compound	space group	theory	volume [Å³ per atom]
monoclinic Ba2N2Br	C2/c	GGA-PBEsol	23.9